(100)-oriented ordered Ge$_{0.5}$Si$_{0.5}$O$_{2}$ surface [#4], slab thickness = 13.2 Å by HSE06@PBE → E$_{vac}$ − E$_{CBM}$ 4.93 eV
Cd$_{2}$V$_{2}$O$_{7}$ (cadmium pyrovanadate) [#12], (110) surface plane, slab thickness = 16.3 Å by rSCAN → E$_{vac}$ − E$_{CBM}$ 4.65 eV
orthorhombic tridymite (silicon dioxide) [#20], (110) surface plane, slab thickness = 4.4 Å by PBEsol → E$_{vac}$ − E$_{CBM}$ 3.02 eV; vs lab value: SiO2 (phase not stated): electron affinity = 0.9 eV
BiScSeTe$_{2}$, neutral tellurium vacancy ($\mathrm{V_{Te}}$) (next to 1 Bi and 2 Sc) in a sheet, supercell of 20 atoms by PBEsol (remark: doubtful) → E$_{vac}$ − E$_{CBM}$ 4.74 eV
In$_{2}$SbI, two-dimensional (2D) nanosheet by revTPSS (remark: doubtful) → E$_{vac}$ − E$_{CBM}$ 3.81 eV
(100)-oriented GaAl$_{2}$As$_{3}$ surface [#119], slab thickness = 4.1 Å by PBE → E$_{vac}$ − E$_{CBM}$ 3.71 eV
diamond-cubic Ge [Fd-3m], (110) surface, 8.0 Å film, hydrogen-capped by RPBE → E$_{vac}$ − E$_{CBM}$ 3.66 eV
(11$\bar{2}$0)-oriented Ge$_{2}$Sn surface [#164], 8.6 Å layer with hydrogen surface passivation by PBE → E$_{vac}$ − E$_{CBM}$ 3.94 eV
ZnTe (zinc telluride), (110) surface plane, slab thickness = 4.4 Å by HSE06@PBE → E$_{vac}$ − E$_{CBM}$ 2.81 eV; vs lab value: ZnTe (cubic, F-43m): electron affinity = 3.53 eV (298 K)
Hf$_{3}$S$_{5}$Se [#146], two-dimensional (2D) nanosheet, number of layers: 2 by r2SCAN → E$_{vac}$ − E$_{CBM}$ 5.08 eV
(001)-oriented rock-salt magnesium sulphide surface [#225], slab thickness = 12.9 Å by PBEsol → E$_{vac}$ − E$_{CBM}$ 2.80 eV
(001)-oriented rock-salt barium selenide surface [#225], slab thickness = 10.0 Å by r2SCAN → E$_{vac}$ − E$_{CBM}$ 2.03 eV; vs lab value: BaSe (cubic, Fm-3m): electron affinity = 0.95 eV (298 K)
(11$\bar{2}$0)-oriented ordered Mg$_{0.5}$Cd$_{0.5}$Se$_{0.75}$Te$_{0.25}$ surface [#156], slab thickness = 6.6 Å by PBE → E$_{vac}$ − E$_{CBM}$ 3.79 eV
(11$\bar{2}$0)-oriented ordered Ga$_{0.5}$Al$_{0.5}$N surface [#166], slab thickness = 7.3 Å by rSCAN → E$_{vac}$ − E$_{CBM}$ 4.66 eV
ordered W$_{0.5}$Mo$_{0.5}$Te$_{2}$ [#51], two-dimensional (2D) nanosheet, number of layers: 3 by LDA → E$_{vac}$ − E$_{CBM}$ 4.12 eV
InGaZnO4 [R3m], (11-20) surface, 8.2 Å film by LDA → E$_{vac}$ − E$_{CBM}$ 4.91 eV